Computed values

1. Li3W2N5 (Cmc21): r2SCAN+rVV10 volume per atom 12.3 Å³ per atom